| compound | symmetry | theory | result |
|---|---|---|---|
| Mo2C | P-3m1 | r2SCAN | wavelength (dip in reflectance) 490 nm; reflectance (dip in reflectance) 50 % |
| Y3Mg3AuZn2 | P-62m | r2SCAN | bulk modulus 64 GPa |